Calculations on one impact of a neutral 25 eV Ar atom on p(2×2)-reconstructed Si(100) (initially bare, buckled dimers) after an uptake of 10.2 Cl atoms nm⁻² (normal impact, in-plane distance from the aim point 1.95 Å for Cl (depth 1.1 Å) and 1.75 Å for Si (depth 4.3 Å), sample at 0 K, depths referenced to the topmost host atom, negative outward) with r2SCAN molecular dynamics (remark: one trajectory, not a mean) yield a kinetic energy of the slab (at 1.2 fs) of 0.00 eV, a kinetic energy of the slab (at 7.1 fs) of 0.00 eV, a kinetic energy of the slab (at 13 fs) of 0.00 eV, a kinetic energy of the slab (at 19.1 fs) of 0.08 eV, a kinetic energy of the slab (at 25.5 fs) of 0.74 eV and a kinetic energy of the slab (at 32.4 fs) of 2.33 eV.